crystal & space group & method & result & experiment \\
\hline
Ir6Zn3Al2Ga & Cmmm & r2SCAN+SOC & heat of formation -0.55 eV per atom & - \\
α-gallium sesquioxide & R-3c & DFT-r2SCAN & computed E_g 3.46 eV & band gap 5.1 eV (α, corundum) \\
SrIrO4 & C2/c & DFT-r2SCAN & heat of formation -1.55 eV per atom & - \\
HfSTe & P3m1 & HSE12s & computed direct gap E_g,dir 1.166 eV & - \\